formula & space group & functional & result \\
\hline
VNi$_{3}$Te$_{2}$S$_{2}$ & Cmm2 & r2SCAN & worst-axis resistivity scaling figure of merit ρ$_{0}$ × λ 39.4 ×10⁻¹⁶ Ω m²; current spin polarisation P 6 % \\
FeCoCs$_{2}$S$_{4}$ & Fddd & r2SCAN+rVV10 & worst-axis resistivity scaling figure of merit ρ$_{0}$ × λ 295 ×10⁻¹⁶ Ω m²; current spin polarisation P 100 % \\
Bi$_{2}$VZr$_{6}$ & P$\bar{6}$2m & r2SCAN & worst-axis resistivity scaling figure of merit ρ$_{0}$ × λ 50.9 ×10⁻¹⁶ Ω m² \\
Ir2Cu & P-3m1 & r2SCAN & worst-axis resistivity scaling figure of merit ρ$_{0}$ × λ 6.52 ×10⁻¹⁶ Ω m² \\
Sn$_{3}$GaNb$_{12}$ & Pmmm & r2SCAN & worst-axis resistivity scaling figure of merit ρ$_{0}$ × λ 12.6 ×10⁻¹⁶ Ω m² \\
In$_{3}$Zr$_{5}$ & Fmmm & r2SCAN & worst-axis resistivity scaling figure of merit ρ$_{0}$ × λ 36.6 ×10⁻¹⁶ Ω m² \\
Ga$_{2}$InBa$_{8}$ & Imm2 & r2SCAN & worst-axis resistivity scaling figure of merit ρ$_{0}$ × λ 94.6 ×10⁻¹⁶ Ω m²; current spin polarisation P 71 % \\
RuY$_{5}$ & P4/mmm & r2SCAN & worst-axis resistivity scaling figure of merit ρ$_{0}$ × λ 56.6 ×10⁻¹⁶ Ω m² \\
In$_{5}$Mg & P4/mmm & r2SCAN & worst-axis resistivity scaling figure of merit ρ$_{0}$ × λ 11.0 ×10⁻¹⁶ Ω m² \\
Al$_{4}$Cr$_{2}$Zr & I4/mmm & r2SCAN & worst-axis resistivity scaling figure of merit ρ$_{0}$ × λ 153 ×10⁻¹⁶ Ω m² \\
Ti2Ir3In & P4/mmm & r2SCAN & worst-axis resistivity scaling figure of merit ρ$_{0}$ × λ 15.1 ×10⁻¹⁶ Ω m² \\
Al$_{3}$Ga$_{4}$AuSr$_{2}$ & P$\bar{4}$m2 & r2SCAN & worst-axis resistivity scaling figure of merit ρ$_{0}$ × λ 29.6 ×10⁻¹⁶ Ω m² \\